First-principles data

We ran DFT-HSE06 on Bi substituting for Cr (site 2 of 2) in RbCrCl3 [C2/c] (1 in 8) (remark: not the ground state; doubtful: two programs disagree under PBEsol) and found that its total magnetic moment per cell is 29 Bohr magnetons.

We ran DFT-r2SCAN on a (1 0 0)-oriented surface of Ba$_{3}$SiCl$_{2}$ [Immm, No. 71] (4.7-Å-thick slab) and found that its CBM depth below vacuum is 1.63 eV.

We ran DFT-r2SCAN on Li3PSe4 [Pmn21] and found that its bulk modulus B$_{0}$ is 28 GPa.

When Cd$_{4}$As$_{7}$P [P1, No. 1] is calculated with SevenNet-l3i5 (machine-learned potential), the G$_{Hill}$ is 12.24 GPa, the polycrystalline Young's modulus (Hill) is 33.68 GPa, the ω$_{max}$(Γ) of the simulation cell is 310.0 1/cm, the mixing enthalpy with respect to Pna21 CdP$_{2}$ and Pna21 CdAs$_{2}$ is 8.725 meV per atom, the Poisson's ratio (Voigt–Reuss–Hill average) is 0.376 and the longitudinal sound speed in the polycrystalline material is 3.535 km s⁻¹.

When a nanosheet of TaNaBr$_{6}$ [C2/m, No. 12] (2 ML) is calculated with SG4, the valence band maximum below the vacuum level is 6.79 eV.

We ran DFT-PBEsol on Cr substituting for Mo in Mo3S4 [R-3] (1 in 12) and found that its calculated occupied-unoccupied gap is 0.000 eV and its calculated largest E$_{g}$ near the Fermi energy is 0.280 eV. As measured, undoped Mo3S4 (Mo6PbS8 type, R-3) has a band gap of 0 eV (a metal, no gap).

When a neutral vacant platinum site (VPt) in Pt$_{2}$YMg$_{4}$ [P4$_{2}$/mnm, No. 136] (supercell size: 28 atoms) is calculated with mBEEF, the density of states N(E) averaged over approximately E$_{F}$ ± 0.4 eV is 0.531 states/eV per atom.

We ran DFT-PBEsol on a platinum atom occupying a cadmium lattice site (PtCd) in zinc-blende CdTe (1-in-16 replacement) (remark: doubtful) and found that its total magnetic moment per cell is 0.219 Bohr magnetons and its largest on-site spin moment is 0.063 Bohr magnetons.

We ran DFT-r2SCAN on a ruthenium atom occupying a zinc lattice site (RuZn) in stannite-type ZnCu$_{2}$SiTe$_{4}$ (1-in-5 replacement) and found that its total magnetic moment per cell is 2 Bohr magnetons and its largest on-site spin moment is 1.379 Bohr magnetons.

When In substituting for Sc (8-fold site) in Sc5Sb3S [P63/mcm] (3.33% In) is calculated with DFT-PBEsol, the density of states N(E) averaged over approximately E$_{F}$ ± 0.4 eV is 0.683 states/eV per atom.

When a cadmium atom occupying a zinc lattice site (CdZn) (site 1 of 2) in Zn$_{4}$MgTe$_{5}$ [I$\bar{4}$m2, No. 119] (1-in-12 replacement) is calculated with DFT-HSE06, the calculated largest E$_{g}$ near the Fermi energy is 2.270 eV and the calculated occupied-unoccupied gap is 2.270 eV.

When Pb$_{2}$Ge$_{5}$Se$_{5}$Te$_{2}$ [Imm2, No. 44] is calculated with DFT-r2SCAN, the electron effective mass m* is 0.18 m_e.

When Co$_{5}$MoCr$_{2}$ [Cmmm, No. 65] is calculated with DFT-r2SCAN, the mean Mo–neighbor distance (12 nearest neighbors) is 2.540 Å.

When CdLiRbTe$_{2}$ [I$\bar{4}$m2, No. 119] is calculated with DFT (LDA), the volume is 29.7 A^3/atom.

We ran DFT-PBEsol on Zn$_{2}$CaCs$_{2}$Se$_{3}$S [Cm, No. 8] and found that its electron effective mass m* is 0.25 m_e.

When a neutral copper-on-silver antisite (CuAg) in CuAgS [Cmcm, No. 63] (24 atoms per supercell, pure elements as reference) is calculated with PET-OMAD-S (machine-learned potential), the formation energy is 0.03 eV.

We ran EAM (force field) on Pd7Au3 [C2/m] and found that its volume is 15.4 A^3/atom.

When a neutral vanadium-on-niobium antisite in Mo$_{5}$V$_{5}$Nb$_{2}$ [C2/m, No. 12] (supercell size: 36 atoms) is calculated with DFT-r2SCAN, the average outward relaxation of the first-neighbor shell around the defect is -0.034 Å and the largest displacement of a host atom is 0.046 Å.

When a neutral Mg interstitial in Fr2MgS2 [Ibam] (30-atom cell) is calculated with r2SCAN0, the calculated occupied-unoccupied gap is 2.295 eV.

When AlGa3Bi4S8 [P-1] is calculated with DFT-r2SCAN (remark: doubtful: it includes the strain energy of another functional's geometry), the mixing enthalpy with respect to C2/c AlBiS$_{2}$ and C2/c GaBiS$_{2}$ is 1.478 meV per atom.

We ran SCAN+rVV10 on a neutral silver-on-selenium antisite (AgSe) in AlAgSe$_{2}$ [P$\bar{4}$m2, No. 115] (supercell size: 32 atoms) and found that its total magnetic moment per cell is 1 Bohr magnetons and its largest on-site spin moment is 0.098 Bohr magnetons.

When CdCs$_{2}$GeS$_{2}$O$_{2}$ [C2, No. 5] is calculated with DFT-HSE06, the heat of formation is -1.23 eV per atom.

When a calcium atom occupying a strontium lattice site (CaSr) in cubic double perovskite TaAlSr$_{2}$O$_{6}$ (1-in-8 replacement) is calculated with evGW@r2SCAN, the calculated largest E$_{g}$ near the Fermi energy is 6.100 eV and the calculated occupied-unoccupied gap is 6.100 eV.

When AlMo$_{2}$Nb$_{2}$C$_{3}$ [P6$_{3}$/mmc, No. 194] is calculated with DFT-PBEsol, the density of states N(E) averaged over approximately E$_{F}$ ± 0.4 eV is 0.466 states/eV per atom, the G$_{Hill}$ is 132.9 GPa, the polycrystalline Young's modulus (Hill) is 336.3 GPa, the stiffness matrix element C11 is 448.1 GPa, the stiffness matrix element C12 is 145.7 GPa and the stiffness matrix element C13 is 146.9 GPa.